First-principles data

formula; case; method; remark; free energy difference at 25 °C between the two points that fix the ωB97M-V barrier (upper minus lower) [kJ/mol]
HF-aided breaking of the Si-Si bond by H2O under aqueous conditions in silicon modeled as the cluster Si(OH)3-SiH3; 3 further explicit waters, etchant at 1 mol/L, associative path; B3LYP-D4/C-PCM; this method missed its lab check; 115.4
aqueous-phase Ge–Ge cleavage reaction of GeH2(OH)-GeH3 (a cluster model for Ge) with F⁻; 3 further explicit waters, etchant at 1 mol/L, associative path; B3LYP-D4/C-PCM; "this method missed its lab check; ωB97M-V's barriers for Ge and SiGe are far above those from measured etch rates"; 138.9
the aqueous cleavage of the Si-C bond of Si(CH2SiH3)F2-CH2SiH3 (a cluster model of SiC or SiCO) by acid hydrolysis with H3O⁺; 3 further explicit waters, etchant at 1 mol/L, direct path with no adduct; B3LYP-D4/C-PCM; "this method missed its lab check; probably too high, as the hydronium must stay beside the bond"; 201.6
aqueous cleavage of the Si-Si bond of Si(SiH3)(CH3)(OH)-SiH3 (a cluster model of silicon with carbon) by F⁻; 3 further explicit waters, etchant at 1 mol/L, associative path; B3LYP-D4/C-PCM; this method missed its lab check; 82.3
F⁻ attack on a Ge(OH)3-SiH3 cluster representing SiGe with Ge–Si bond rupture in aqueous medium; 3 further explicit waters, etchant at 1 mol/L, associative path; B3LYP-D4/C-PCM; "this method missed its lab check; ωB97M-V's barriers for Ge and SiGe are far above those from measured etch rates"; 166.4
Si–Si scission by aqueous NH4⁺/HF2⁻ in SiH2(SiH3)-SiH3 (Si cluster model); 3 further explicit waters, etchant at 1 mol/L, its parts already together, associative path; B3LYP-D4/C-PCM; this method missed its lab check; 130.6
HF2⁻-mediated Hf–O bond cleavage in the HfF3-OSi(OH)3 cluster model of hafnium silicate in aqueous solution; 3 further explicit waters, etchant at 1 mol/L, a path on which the metal first binds the new group; B3LYP-D4/C-PCM; "this method missed its lab check; the metal has fewer neighbors than in many solids, so may react far more easily than its film; the metal may hold too few waters; ωB97M-V's barriers on metals are below measured ones; forms with a further bridge, which can be much lower, were left out"; 56.3
reaction of the F⁻ anion with the silicon nitride model compound Si(NHSiH3)2(NH2)-NHSiH3 to break the Si–N bond under aqueous conditions; 3 further explicit waters, etchant at 1 mol/L, associative path; B3LYP-D4/C-PCM; "this method missed its lab check; ωB97M-V's Si-N barriers are far below those from measured etch rates"; 93.6
aqueous cleavage of the Si-H bond of Si-H at a corner of a ten-atom cage cut from silicon and capped with H, as on a (111) face (a cluster model of silicon) by HF2⁻; 3 further explicit waters, etchant at 1 mol/L, associative path; B3LYP-D4/C-PCM; this method missed its lab check; 140.8
the aqueous cleavage of the Si-N bond of Si(NH2)3-NH2 (a cluster model of silicon nitride) by NH2OH (by its O); 3 further explicit waters, etchant at 1 mol/L, associative path; B3LYP-D4/C-PCM; "this method missed its lab check; ωB97M-V's Si-N barriers are far below those from measured etch rates"; 65.6
Si–Si bond breaking by HCl attack on Si(SiH3)(OH)2-SiH3 in water (cluster model for Si); 3 further explicit waters, etchant at 1 mol/L, its parts already together, direct path with no adduct; B3LYP-D4/C-PCM; this method missed its lab check; 120.9
hydrolytic cleavage of Si(CH3)3-OSiH3 (model cluster for low-k SiOCH) at its Si–O bond with the aid of HF in aqueous medium; 3 further explicit waters, etchant at 1 mol/L, direct path with no adduct; B3LYP-D4/C-PCM; this method missed its lab check; 114.8
the aqueous cleavage of the Ga-N bond of Ga(OH)2(H2O)-NHGa(OH)2(H2O) (a cluster model of GaN) by HF2⁻; 3 further explicit waters, etchant at 1 mol/L, a path on which the metal first binds the new group; B3LYP-D4/C-PCM; "this method missed its lab check; the metal has fewer neighbors than in many solids, so may react far more easily than its film; the metal may hold too few waters; ωB97M-V's barriers on metals are below measured ones; forms with a further bridge, which can be much lower, were left out"; 57.8
reaction Si(GeH3)2(OH)-H + F⁻ (Si-H cleavage, aqueous, SiGe cluster model); 3 further explicit waters, etchant at 1 mol/L, associative path; B3LYP-D4/C-PCM; "this method missed its lab check; rough, as its top isn't a saddle"; 109.1
cleavage of the In–Sb bond by H3PO4 in water for the In(OH)2(H2O)-SbH2 cluster model of InSb; 3 further explicit waters, etchant at 1 mol/L, a path on which the metal first binds the new group; B3LYP-D4/C-PCM; "this method missed its lab check; the metal has fewer neighbors than in many solids, so may react far more easily than its film; the metal may hold too few waters; ωB97M-V's barriers on metals are below measured ones"; 124.0
aqueous-phase hydrolysis of the Ti-O linkage by water in the Ti(OH)2F-OTi(OH)3 cluster representing TiO2; 3 further explicit waters, in pure water, hydrolysis; B3LYP-D4/C-PCM; "this method missed its lab check; the metal has fewer neighbors than in many solids, so may react far more easily than its film; the metal may hold too few waters; ωB97M-V's barriers on metals are below measured ones; forms with a further bridge, which can be much lower, were left out"; 46.5